Computed values

a mean-field microkinetic model on r2SCAN+rVV10//rev-vdW-DF2 (worse than guessing on published processes) run on thermal ALD of TiSi2 on Si-terminated C54-TiSi2(111) from TiCpCl3, then Si3H8, doses: 10 Pa for 2 s then 100 Pa for 10 s, with 5 s purges (remark: this model missed its lab check; the model has no sink for the precursor's carbon, so any that stays limits growth; saturation is unsure, as dense layers rebuild the surface; no growth of TiSi2, with solid SiC favoured; that may be false, as this functional puts deposition too far uphill) finished: net growth per cycle of silicon at a deposition temperature of 100 °C = 0.00 atoms/nm², net growth per cycle of titanium at a deposition temperature of 100 °C = 0.00 atoms/nm², net growth per cycle of silicon at a deposition temperature of 200 °C = 0.00 atoms/nm², net growth per cycle of titanium at a deposition temperature of 200 °C = 0.00 atoms/nm², net growth per cycle of silicon at a deposition temperature of 300 °C = 0.00 atoms/nm², net growth per cycle of titanium at a deposition temperature of 300 °C = 0.00 atoms/nm²
a mean-field microkinetic model on rev-vdW-DF2 (worse than guessing on published processes) run on thermal ALD, film: WSi₂, starting surface: tetragonal WSi₂(112), Si-terminated, pulse sequence: WF₆, SiH₃Cl, doses: 10 Pa for 2 s then 100 Pa for 10 s, with 5 s purges (remark: this model missed its lab check; some by-products' volatility is assumed; saturation is unsure, as dense layers rebuild the surface; no growth of WSi2; that may be false, as this functional puts deposition too far uphill; not yet steady) finished: net growth per cycle of silicon at a deposition temperature of 100 °C = 0.00 atoms/nm², net growth per cycle of tungsten at a deposition temperature of 100 °C = 0.00 atoms/nm²
a mean-field microkinetic model on optB88-vdW//rev-vdW-DF2 (worse than guessing on published processes) run on thermal atomic layer deposition of TaSi₂ from Ta(CH₃)₃Cl₂ followed by SiH₄ on the Si-terminated TaSi₂(10-12) surface, doses: 10 Pa for 2 s then 100 Pa for 10 s, with 5 s purges (remark: this model missed its lab check; the model has no sink for the precursor's carbon, so any that stays limits growth; saturation is unsure, as dense layers rebuild the surface; self-limited growth) finished: net growth per cycle of silicon at a deposition temperature of 100 °C = 0.47 atoms/nm², net growth per cycle of tantalum at a deposition temperature of 100 °C = 0.23 atoms/nm²